Computed values

formula & theory & remark & hole injection barrier [eV] \\
\hline
crystalline Ru$_{3}$Ti/a-Al$_{2}$O$_{3}$ interface, interfacial oxygen 7 nm⁻² & r2SCAN with HSE06 band edges & a learned potential made the glass; doubtful & 3.39 \\
BeSi$_{3}$/a-HfO$_{2}$ interface & r2SCAN with HSE06 band edges & a learned potential made the glass; doubtful & 4.283 \\